Simulation summary

Formula; Symmetry; Case; Theory; Result
Au3 Na1 Te4 Zr1; No. 111; biaxially strained by -3.6% in the (100) plane, cell otherwise fixed; mTASK; theoretical band gap E_g 1.32 eV
As1 Hg1 Sb1; No. 156; (0001) in-plane biaxial strain of -1%; r2SCAN; lattice strain Δd/d_0 of the (0001) planes 1.250 %